Calculated properties

Cu(CH3CH(CH2)CH3) adsorbed on Al/Cu-terminated θ-CuAl2(101) by optB88-vdW//rev-vdW-DF2 (remark: the same calculation in rev-vdW-DF2 missed its lab check; a bond is so stretched that an adsorbate may be little more than its pieces) -> formation energy (against Cu(s), CH4(g) and H2(g)) 2.25 eV
clean alpha-Al2O3 (0001), band of the antisymmetric C-H stretch of CH3 bonded to Si (5 modes per cell) at the reacting site after the step SiMe3Cl → SiMe3* + Cl*, computational cell 1.4 nm² in area by DFT (PBEsol) (remark: not checked against measurements; other bonds also changed, which the equation doesn't show; the product may have lower forms; rough, from few k-points) -> infrared intensity (per cell, summed over both in-plane directions) 59 km/mol
OH/H-terminated Si(100)-(2×1) (one of each per dimer, all OH on the same side of the dimer row), C atom (in a molecule with no bond to the surface; bonded to 3 C) of intact adsorbed benzaldehyde, adsorbed at a surface density of 0.85 × 10¹⁴ per cm² by r2SCAN ΔSCF on r2SCAN+rVV10 geometries (remark: not checked against measurements; the surface is metastable, as it has a lower form; at best metastable, as a reacted form is lower) -> initial-state part of the C 1s shift (relative to C bonded to 3 C in gaseous benzaldehyde) 0.61 eV
a-GaZnO (Ga:Zn = 5:1), O atom (bonded to 3 Ga; 3.70 Å from the defect) at interstitial H (charge +1; as a hydroxyl; nearest metals Ga at 2.4 Å, Ga at 2.4 Å, Ga at 2.6 Å, Zn at 2.7 Å and Zn at 3.1 Å) by DFT (r2SCAN) (remark: such values missed their lab check; a learned potential made the glass; the sign means little, as η is near 1) -> quadrupole coupling C_Q of ¹⁷O 3.53 MHz, field-gradient asymmetry η 0.93
aqueous reaction of HF with Hf(OH)3-NH2 (a model cluster for the oxidised surface of hafnium nitride) that breaks the Hf–N bond, 3 additional explicit water molecules, 1 M etchant, pathway in which the metal first binds the incoming group by DLPNO-CCSD(T)/CBS//B3LYP-D4 plus ωB97M-V/SMD solvation (remark: this method missed its lab check; the change with temperature is unreliable; the metal has fewer neighbors than in many solids, so may react far more easily than its film; the metal may hold too few waters; ωB97M-V's barriers on metals are below measured ones) -> log10 of the Eyring rate per bond in s⁻¹ (80 °C, 1 mol/L of etchant) 4.6
a-In–Ga–Zn–O with cation ratio In:Ga:Zn = 1:1:2, O atom (bonded to 2 Ga and 1 Zn; 3.58 Å from the defect) at interstitial H (charge -1; as H on metal; nearest metals Ga at 1.7 Å, In at 1.9 Å, Zn at 2.8 Å, Zn at 2.9 Å and Zn at 3.2 Å) by LAK on r2SCAN geometries (remark: such values missed their lab check; a learned potential made the glass; usually not the lowest form at this charge) -> quadrupole coupling C_Q of ¹⁷O 5.24 MHz
V_Ga near the SiO2/Al0.25Ga0.75N interface on the polar faces of Al0.25Ga0.75N, site 5.8 Å inside Al0.25Ga0.75N from interface 1, where the metal face (0001) of Al0.25Ga0.75N meets SiO2, with 4 N nearest neighbours by hybrid DFT (HSE06) (remark: one site in one model; the defect moves or rebonds away from this site; not converged with the cell's size; an unsure charge correction; this method missed its lab check) -> transition level above valence band of amorphous SiO2 (+3/+2) 1.75 eV, transition level below conduction band of amorphous SiO2 (+3/+2) 5.72 eV
layer-doped Pca21 HfO2 (La cation fraction 12.5%, adjacent cation planes parallel to the ab plane filled in succession, charge compensated by vacancies on 3.12% of the O sublattice), relaxed lattice, Hf28La4O62 simulation cell by DFT (r2SCAN) (remark: not checked against measurements; the polar phase is strongly distorted) -> Hill bulk modulus 205 GPa, Hill shear modulus 91 GPa
Ir (Fm-3m), cleavage through a sheet of interstitial He in the (111) plane, 3.91 He per nm² or 1 per 4 primitive cells of the plane, neutral cell, cut between atomic planes 2.22 Å apart by DFT (r2SCAN) (remark: not checked against measurements) -> change in the rigid work of separation per He atom (from the pure crystal's) -3.55 eV, peak traction (in rigid separation) 22.3 GPa, relative change in the peak traction (from the pure crystal's) -47.6 %
outer-sublayer S site substituted by Cl in suspended monolayer TiS3 by rev-vdW-DF2 (remark: a carrier spreads over the cell; such values missed their lab check) -> transition level above valence band (+1/0) -0.11 eV, transition level below conduction band (+1/0) 0.41 eV, transition level relative to the vacuum level (+1/0) -5.69 eV
a-GaZnO (Ga:Zn = 2:1), Ga atom (bonded to 5 O; to 4 O without the defect; 2.98 Å from the defect) at interstitial H (charge -1; as H on metal; nearest metals Ga at 1.6 Å, Zn at 1.8 Å, Ga at 3.0 Å, Ga at 3.1 Å and Ga at 3.2 Å) by DFT (r2SCAN) (remark: such values missed their lab check; a learned potential made the glass; usually not the lowest form at this charge; includes a lasting rearrangement of the glass) -> quadrupole coupling C_Q of ⁷¹Ga -16.1 MHz, field-gradient asymmetry η 0.36
monoclinic hafnium dioxide (P21/c), Sr_Hf-Ta_Hf, charge 0, spin 1/2, about C1 symmetry, nucleus: Ta with 7 O at 1.86 to 2.23 Å, part of the defect, 3.87 Å from the atom with the most spin by PBEsol on HSE06 geometries -> net spin on the atom (in its Voronoi cell) 0.000 electrons